First-principles data

Substitutional Mo on the Ta site at the 1/2⟨111⟩ screw dislocation in Ta (tantalum) [Im3̄m] (slip vector 1/2⟨111⟩, line sense along ⟨111⟩, one defect per 8.5 Å of dislocation length) was studied in DFT (PBEsol), where its distance from Mo to its nearest atom (in the bulk) equals 2.79 Å and its Löwdin charge of Mo (in the bulk) equals 0.08 e.
Within r2SCAN meta-GGA, molybdenum interstitial in hydrogenated SiCN glass, 21 at.% hydrogen (charge state +3, averaged over the lowest-energy site in each cell) (remark: this method missed its lab check; the glass is a bond-switching model; the guest binds to a flaw of the glass in some cells) is found to have a distance from Mo to its nearest atom of 1.81 Å.